Computed values

HSE06 run on MnFe₂Al₃ (P4/mmm, No. 123) finished: DOS within ~0.4 eV of EF = 0.259 states/eV per atom, spin polarization P close to the Fermi level = -12.45 %
BLYP run on IrPdO₄ (Cmmm, No. 65), +2.25% isotropic strain within the (001) plane finished: DOS within ~0.2 eV of EF = 0.835 states/eV per atom, max. atomic spin moment ms = 0.000 μ_B
PBEsol+D4 run on Rb6OTe2 (P-3m1) (remark: doubtful) finished: directionally averaged hole effective mass (harmonic mean) = 1.223 mₑ
PBEsol run on Ga₃Al₂P₃Sb₂ (Imm2, No. 44), -1% isotropic strain within the (001) plane (remark: without LO-TO splitting) finished: maximum zone-center phonon frequency (no LO-TO splitting) = 418 cm⁻¹
r²SCAN+rVV10+SOC run on Cs2TaSI5 (I4mm) finished: volume = 40.3 A^3/atom
PBEsol run on MgFeF6 (R-3), +1.6% biaxial strain in the (0001) plane (remark: without LO-TO splitting) finished: maximum zone-center phonon frequency (no LO-TO splitting) = 616 cm⁻¹
PBEsol run on MgScAu₂ (P6₃/mmc, No. 194) finished: room-temperature resistivity = 21.7 micro-ohm cm
HSE06 run on PbGaAlS4 (P4/nbm) finished: length of lattice vector a = 7.437 angstrom, c-axis length = 5.964 angstrom, ρ_calc = 4.351 g cm⁻³, ⟨dNN⟩ = 2.386 angstrom
MN15-L run on InAl2P2Sb (Imm2) finished: calculated lowest direct bandgap = 0.372 eV
SevenNet-l3i5+D3(BJ) (machine-learned potential) run on SrGeSO₆ (P312, No. 149) finished: formation energy per atom = -1.73 eV/atom
HSE06 run on Nb₄Ni (Fmmm, No. 69) finished: volume = 16.3 A^3/atom
HSE06 run on Ag₄SrAs₂ (R3̄m, No. 166) finished: DOS within ~0.2 eV of EF = 0.045 states/eV per atom
PET-MAD-S 1.6 (machine-learned potential) run on Cs₂BrClF₄ (P2/m, No. 10) finished: bulk modulus B = 14 GPa
PET-OMat-S (machine-learned potential) run on Cs₂AgScCl₆ (Fm3̄m, No. 225) finished: volume = 29.8 A^3/atom
PBEsol run on Nb2Co3Rh3 (Fmmm) finished: DOS within ~0.4 eV of EF = 0.882 states/eV per atom, arithmetic mean of the Voigt and Reuss shear moduli = 152.8 GPa, E_VRH = 385.5 GPa, ω_max(Γ) of the simulation cell = 274.9 cm⁻¹, E_mix (ref. NbRh₃ and NbCo₃, both Pm3̄m) = 33.76 meV per atom, polycrystalline Poisson's ratio ν (Hill average) = 0.262
PBEsol run on Cs₂KRhCl₆ (Fm3̄m, No. 225) (remark: without LO-TO splitting) finished: maximum zone-center phonon frequency (no LO-TO splitting) = 327 cm⁻¹
r²SCAN+rVV10 run on Ba2RhPd (R3m), +2.25% uniaxial strain along [1-100], other dimensions held finished: DOS within ~0.2 eV of EF = 0.583 states/eV per atom, Fermi velocity averaged over the Fermi surface = 2.890 10⁵ m/s, strain energy per atom = 4.036 meV per atom, σ (uniaxial, tension positive) = 1.507 GPa
rVV10 run on In₄TeSeS₂ (R3m, No. 160) finished: elastic stiffness coefficient c44 = 8.94 GPa, polycrystalline Poisson's ratio ν (Hill average) = 0.298
MACE-MPA-0 (machine-learned potential) run on Y₃Ni₂O₆ (I4/mmm, No. 139) finished: elastic stiffness coefficient c44 = 8.61 GPa, polycrystalline Poisson's ratio ν (Hill average) = 0.351
r2SCAN run on K₂InLiTeSe (I2₁2₁2₁, No. 24) (remark: doubtful) finished: directionally averaged hole effective mass (harmonic mean) = 0.900 mₑ
r2SCAN run on V3AuCu (I4mm) finished: phonon-limited in-plane resistivity ρab at 300 K = 45.32 micro-ohm cm, phonon-limited resistivity along the c axis at 300 K = 72.89 micro-ohm cm, dimensionless electron–phonon coupling λel-ph = 0.624, mean free path of electrons at 300 K = 2.467 nm
HSE06 run on InAg₂Sb (R3̄m, No. 166) (remark: doubtful: it relaxed to a cell whose proportions differ from the given one's by over 8%; without LO-TO splitting) finished: maximum zone-center phonon frequency (no LO-TO splitting) = 114 cm⁻¹
vdW-DF2 run on FeAlF₅ (Immm, No. 71) finished: max. atomic spin moment ms = 3.654 μ_B
PBEsol run on NaKO (R3m, No. 160) finished: elastic stiffness coefficient c33 = 34.85 GPa, elastic stiffness coefficient c44 = 15.31 GPa, polycrystalline Poisson's ratio ν (Hill average) = 0.269, longitudinal acoustic velocity (polycrystalline average) = 4.803 km s⁻¹, polycrystalline transverse sound velocity = 2.700 km s⁻¹, elastic Debye temperature θD = 335.8 K
MACE-MPA-0 (machine-learned potential) run on Ba2ScO3Cl (P4/nmm) finished: formation energy per atom = -3.11 eV/atom
PBEsol+DMFT run on Nb₂MoCo (P4/mmm, No. 123) finished: largest persistent d-electron local moment in the paramagnet = 0.654 μ_B, largest unscreened (instantaneous) d-shell local moment = 1.737 μ_B, quasiparticle mass renormalization = 1.669
HSE06 run on Mg₂SeTe (P4/mmm, No. 123), applied [100]–[001] shear of +1.12% finished: ⟨dNN⟩ = 2.848 angstrom, minimum distance from Te to its nearest neighbors = 2.848 angstrom, longest Te bond length in the first coordination shell = 2.859 angstrom
r2SCAN run on LiK₂Rb₂F₅ (C2/m, No. 12) finished: ρ_calc = 3.201 g cm⁻³, ⟨dNN⟩ = 2.383 angstrom, length of lattice vector a = 12.12 angstrom, b-axis length = 3.800 angstrom, c-axis length = 9.168 angstrom, conventional unit cell angle β = 120.4 °
r2SCAN run on Mg5SSe4 (I4/mmm) finished: length of lattice vector a = 3.836 angstrom, c-axis length = 27.08 angstrom, ρ_calc = 3.912 g cm⁻³, ⟨dNN⟩ = 2.664 angstrom, minimum distance from Se to its nearest neighbors = 2.667 angstrom, longest Se bond length in the first coordination shell = 2.787 angstrom
PBEsol run on IrCuAl₄ (C2/m, No. 12) (remark: without LO-TO splitting) finished: maximum zone-center phonon frequency (no LO-TO splitting) = 415 cm⁻¹
LDA run on In₃GaTe₂Se₂ (R3m, No. 160) finished: volume = 29.9 A^3/atom
PBEsol run on Ge₃C (P3m1, No. 156), -2.4% isotropic strain within the (101̄0) plane finished: DOS within ~0.2 eV of EF = 0.218 states/eV per atom, Fermi velocity averaged over the Fermi surface = 4.443 10⁵ m/s, direction-averaged ωp = 3.265 eV, strain energy per atom = 12.46 meV per atom, mean biaxial stress (tension positive) = -4.969 GPa